Simulation summary

[PBEsol (partly with r2SCAN force constants) + T-matrix and Boltzmann transport] ZnInGaO4 (R3m), vacancy on O's site, ordered model, (3 Ga + 1 Zn)-coordinated O site, charge +2, no free-carrier scattering, 1e20 defects/cm³ (remark: the same calculation in r2SCAN missed its lab check on dopants that give free carriers; the defect's scattering is probably a little low; the change in the bonds probably reaches beyond the atoms calculated; the real, disordered material conducts heat much less well; a lower structure may have been missed; this charge state may not be the stable one): κph(300 K) along c = 14.8 W/(m K)
[PBEsol (partly with r2SCAN force constants) + T-matrix and Boltzmann transport] hexagonal gallium(III) nitride, Bi substituting for Ga (Bi_Ga), charge +2, no free-carrier scattering, 1e20 defects/cm³ (remark: the same calculation in r2SCAN missed its lab check on dopants that give free carriers; the defect's scattering is probably a little low; from a small supercell, whose images affect the defect strongly): in-plane (⊥ c) lattice thermal conductivity at 300 K = 88.0 W/(m K), κph(300 K) along c = 84.5 W/(m K)